First-principles data

With PBEsol, we obtain for K2Na4Rb2S3Se [I4mm] a Hill-averaged shear modulus G_H of 12.20 GPa, an isotropic Young's modulus in the Voigt–Reuss–Hill (VRH) scheme of 31.25 GPa, a frequency of the highest optical mode at Γ in the computed cell of 232.2 cm⁻¹, an alloy formation enthalpy from the P4mm parent compounds RbKNa2Se2 and RbKNa2S2 of 3.936 meV/atom, a Poisson's ratio (Voigt–Reuss–Hill average) of 0.281 and a longitudinal sound velocity v_l (polycrystalline) of 3.901 km/s.
With EAM (force field), we obtain for MgCu5 [Cmmm] (remark: doubtful: it relaxed to a cell whose proportions differ from the given one's by over 8%) a Hill-averaged shear modulus G_H of 18.42 GPa, an isotropic Young's modulus in the Voigt–Reuss–Hill (VRH) scheme of 52.28 GPa, a Poisson's ratio (Voigt–Reuss–Hill average) of 0.419, a longitudinal sound velocity v_l (polycrystalline) of 4.415 km/s, a speed of sound (shear waves, polycrystal) of 1.649 km/s and a Θ_D (elastic) of 231.3 K.
With PET-OMat-S (machine-learned potential), we obtain for the Ta-Nb-W-Mo compound TaNbWMo3 [Pm] a Hill-averaged shear modulus G_H of 87.15 GPa, an isotropic Young's modulus in the Voigt–Reuss–Hill (VRH) scheme of 232.9 GPa, a Poisson's ratio (Voigt–Reuss–Hill average) of 0.336, a longitudinal sound velocity v_l (polycrystalline) of 5.324 km/s, a speed of sound (shear waves, polycrystal) of 2.645 km/s and a Θ_D (elastic) of 346.7 K.
Calculations on the Rh-Co compound RhCo4 [R-3m] with PET-OMat-S (machine-learned potential) yield a Hill-averaged shear modulus G_H of 102.9 GPa, an isotropic Young's modulus in the Voigt–Reuss–Hill (VRH) scheme of 258.3 GPa, a second-order elastic constant C11 of 347.4 GPa, a second-order elastic constant C12 of 106.3 GPa, a second-order elastic constant C13 of 77.89 GPa and a second-order elastic constant C33 of 360.1 GPa.
Calculations on cesium rubidium thallium chloride (CsRb2TlCl6) [R3] with WC yield a Hill-averaged shear modulus G_H of 4.54 GPa, an isotropic Young's modulus in the Voigt–Reuss–Hill (VRH) scheme of 12.59 GPa, a second-order elastic constant C44 of 4.39 GPa, a speed of sound (shear waves, polycrystal) of 1.152 km/s and a Θ_D (elastic) of 118.5 K.
Calculations on the Sr-Mg-Al-In compound Sr2MgAl2In [Cm] with MACE-MPA-0 (machine-learned potential) yield a Hill-averaged shear modulus G_H of 21.48 GPa, an isotropic Young's modulus in the Voigt–Reuss–Hill (VRH) scheme of 53.68 GPa, a frequency of the highest optical mode at Γ in the computed cell of 240.7 cm⁻¹, an alloy formation enthalpy from the Cm parent compounds Sr2MgIn3 and Sr2MgAl3 of 9.287 meV/atom, a Poisson's ratio (Voigt–Reuss–Hill average) of 0.249 and a longitudinal sound velocity v_l (polycrystalline) of 4.194 km/s.
Calculations on K3RbSr4Bi4 [I4mm] with PBEsol yield a Hill-averaged shear modulus G_H of 5.81 GPa, an isotropic Young's modulus in the Voigt–Reuss–Hill (VRH) scheme of 15.43 GPa, a frequency of the highest optical mode at Γ in the computed cell of 145.3 cm⁻¹, an alloy formation enthalpy from the P4/nmm parent compounds RbSrBi and KSrBi of 0.626 meV/atom, a Poisson's ratio (Voigt–Reuss–Hill average) of 0.327 and a longitudinal sound velocity v_l (polycrystalline) of 2.304 km/s.
With PBEsol, we obtain for Cd2SeTe5Zn4 [P3m1] a Hill-averaged shear modulus G_H of 19.48 GPa, an isotropic Young's modulus in the Voigt–Reuss–Hill (VRH) scheme of 51.42 GPa, a second-order elastic constant C11 of 75.89 GPa, a second-order elastic constant C12 of 32.88 GPa and a second-order elastic constant C13 of 30.58 GPa.
Calculations on CdHgZn2Te4 [Cm] with Stillinger-Weber (force field) yield a Hill-averaged shear modulus G_H of 18.53 GPa, an isotropic Young's modulus in the Voigt–Reuss–Hill (VRH) scheme of 49.20 GPa, a frequency of the highest optical mode at Γ in the computed cell of 266.7 cm⁻¹, an alloy formation enthalpy from the Cm parent compounds HgZnTe2 and CdZnTe2 of 0.041 meV/atom, a Poisson's ratio (Voigt–Reuss–Hill average) of 0.327 and a longitudinal sound velocity v_l (polycrystalline) of 3.362 km/s.
Calculations on ordered Hf1.5Ti0.5Rh [P4/mmm] with PET-MAD-S 1.6 (machine-learned potential) yield a Hill-averaged shear modulus G_H of 43.77 GPa, an isotropic Young's modulus in the Voigt–Reuss–Hill (VRH) scheme of 117.8 GPa, a second-order elastic constant C11 of 181.1 GPa, a second-order elastic constant C12 of 130.6 GPa, a second-order elastic constant C13 of 101.3 GPa and a second-order elastic constant C33 of 139.6 GPa.
Calculations on ordered In0.25Al0.75As [Pm] with PET-OMAD-S (machine-learned potential) yield a Hill-averaged shear modulus G_H of 32.30 GPa, an isotropic Young's modulus in the Voigt–Reuss–Hill (VRH) scheme of 82.83 GPa, a Poisson's ratio (Voigt–Reuss–Hill average) of 0.282, an empirically estimated Vickers hardness of 4.877 GPa, a longitudinal sound velocity v_l (polycrystalline) of 4.995 km/s and a speed of sound (shear waves, polycrystal) of 2.752 km/s.
Calculations on ScPtAs [F-43m] with PBEsol yield a Hill-averaged shear modulus G_H of 48.78 GPa, an isotropic Young's modulus in the Voigt–Reuss–Hill (VRH) scheme of 130.2 GPa, a second-order elastic constant C11 of 177.3 GPa, a second-order elastic constant C12 of 108.0 GPa, a second-order elastic constant C44 of 61.34 GPa and a Poisson's ratio (Voigt–Reuss–Hill average) of 0.335.